DFT results

orthorhombic ScGe (Cmcm) (+1.6% biaxial strain in the (001) plane, other dimensions held) was studied in PET-MAD-S 1.6 (machine-learned potential) (remark: without LO-TO splitting), where its highest Γ-point phonon frequency equals 254 cm⁻¹.